Computed values

near-interface O vacancy in Al₂O₃/Si(001) (amorphous Al₂O₃ side, 1.4 Å from Si/Al₂O₃ interface 1 at the upper Si(001) face, site with 2 Al and 1 Si as bonded neighbors) was studied in HISS (remark: one site in one model; a lower structure may be missing; the same calculation in HSE06 missed its lab check), where its +2/+1 trap level above the silicon valence band edge equals 0.09 eV.
an O vacancy near the interface of Si4O5N2 on Si(001) (3.4 Å into the amorphous Si4O5N2 from interface 2, at a site bonded to 2 Si) was studied in HISS (remark: one site in one model; a metastable level in HSE06; the same calculation in HSE06 missed its lab check), where its +2/+1 trap level above the silicon valence band edge equals 0.23 eV.
Within HISS, H_i close to the Si(001)–Si₃N₄ boundary (Δz = 8.5 Å into Si from interface 1, 2 Si bonded in the +1 state, 1 Si in the -1 state) (remark: one site in one model; a metastable level in HSE06; the same calculation in HSE06 missed its lab check) is found to have a +1/0 trap level above the silicon valence band edge of 1.21 eV and a 0/-1 trap level above the silicon valence band edge of 1.06 eV.
Within HSE06, a Si dangling bond (backed by two Si and one O) near the interface of SiO2 on Si(001) (model 3) (0.8 Å into the Si from interface 2) (remark: one site in one model; one charge is only metastable; this method failed its lab check) is found to have a 0/-1 trap level above the silicon valence band edge of 1.30 eV.